We ran r2SCAN with half a core hole on an O atom (neighbours Ga at 1.84 Å (which has 4 O), Zn at 1.89 Å (3 O), In at 2.09 Å (4 O); 2.82 Å from the defect) at an O vacancy (charge +2; the missing O was bonded to 1 In, 1 Ga and 1 Zn; nearest metals In at 2.3 Å, Zn at 2.4 Å, Ga at 2.7 Å, Zn at 2.9 Å and Zn at 3.5 Å) in InGaZnO4 (amorphous, low density, 4.75 g/cm³) (1 eV broadening, energy scale calibrated to ZnO's measured peak) (remark: such values missed their lab check; a learned potential made the glass; includes a lasting rearrangement of the glass) and found that its peak energy of the O K-edge absorption (5th of 5 peaks) is 543.1 eV.
We ran LAK with a full core hole on r2SCAN geometries on an O atom (neighbours Ga at 1.84 Å (which has 4 O), Ga at 1.92 Å (4 O), Zn at 2.03 Å (4 O); 2.14 Å from the defect) at an O vacancy (charge 0; the missing O was bonded to 1 In, 2 Ga and 1 Zn; nearest metals Ga at 1.6 Å, In at 1.7 Å, Ga at 2.1 Å, Zn at 2.5 Å and Zn at 3.6 Å) in amorphous 1:2:1 indium-gallium-zinc oxide (1 eV broadening, energy scale calibrated to ZnO's measured peak) (remark: such values missed their lab check; a learned potential made the glass) and found that its peak energy of the O K-edge absorption (5th of 5 peaks) is 546.1 eV.
When an O atom (neighbours In at 2.08 Å (which has 5 O), In at 2.11 Å (5 O), In at 2.19 Å (6 O)) in In2O3 in the amorphous phase (defect-free, quenched sample 2, 1 eV broadening, energy scale calibrated to ZnO's measured peak) is calculated with LAK with a full core hole on r2SCAN geometries (remark: such values missed their lab check; a learned potential made the glass), the peak energy of the O K-edge absorption (5th of 5 peaks) is 546.8 eV.
When an O atom (neighbours Zn at 1.98 Å (which has 5 O), In at 2.13 Å (4 O), In at 2.16 Å (6 O), In at 2.22 Å (6 O); 2.96 Å from the defect) at an O vacancy (charge 0; the missing O was bonded to 2 In, 1 Ga and 1 Zn; nearest metals Ga at 1.3 Å, In at 2.0 Å, In at 2.4 Å, Zn at 2.5 Å and In at 3.5 Å) in amorphous 4:1:1 indium-gallium-zinc oxide (1 eV broadening, energy scale calibrated to ZnO's measured peak) is calculated with r2SCAN with half a core hole (remark: such values missed their lab check; a learned potential made the glass), the peak energy of the O K-edge absorption (5th of 6 peaks) is 541.2 eV and the peak energy of the O K-edge absorption (6th of 6 peaks) is 543.1 eV.
We ran LAK with a full core hole on r2SCAN geometries on an O atom (neighbours Zn at 1.95 Å (which has 4 O), In at 2.11 Å (5 O), In at 2.16 Å (6 O), In at 2.24 Å (6 O)) in amorphous 2:2:1 indium-gallium-zinc oxide (defect-free, quenched sample 3, 1 eV broadening, energy scale calibrated to ZnO's measured peak) (remark: such values missed their lab check; a learned potential made the glass) and found that its peak energy of the O K-edge absorption (5th of 5 peaks) is 547.0 eV.
When an O atom (neighbours Zn at 1.99 Å (which has 5 O), In at 2.00 Å (5 O), In at 2.05 Å (5 O)) in amorphous 10:1:1 indium-gallium-zinc oxide (defect-free, quenched sample 2, 1 eV broadening, energy scale calibrated to ZnO's measured peak) is calculated with r2SCAN with a full core hole (remark: such values missed their lab check; a learned potential made the glass), the peak energy of the O K-edge absorption (5th of 5 peaks) is 545.2 eV.
When an O atom (neighbours Zn at 1.91 Å (which has 4 O), Zn at 1.98 Å (4 O), In at 2.10 Å (4 O); 1.74 Å from the defect) at an O vacancy (charge +2; the missing O was bonded to 2 In and 2 Zn; nearest metals In at 2.2 Å, Zn at 2.2 Å, Zn at 2.2 Å, In at 2.3 Å and Zn at 3.6 Å) in amorphous 5:1:6 indium-gallium-zinc oxide (1 eV broadening, energy scale calibrated to ZnO's measured peak) is calculated with r2SCAN with half a core hole (remark: such values missed their lab check; a learned potential made the glass; includes a lasting rearrangement of the glass), the peak energy of the O K-edge absorption (5th of 5 peaks) is 544.3 eV.
When an O atom (neighbours Ga at 1.88 Å (which has 4 O), In at 2.05 Å (5 O), In at 2.06 Å (5 O); 2.43 Å from the defect) at an O vacancy (charge 0; the missing O was bonded to 3 In and 1 Zn; nearest metals Zn at 1.8 Å, In at 2.1 Å, In at 2.6 Å, In at 2.7 Å and Ga at 3.1 Å) in amorphous 4:2:3 indium-gallium-zinc oxide (1 eV broadening, energy scale calibrated to ZnO's measured peak) is calculated with r2SCAN with a full core hole (remark: such values missed their lab check; a learned potential made the glass), the peak energy of the O K-edge absorption (5th of 5 peaks) is 542.9 eV.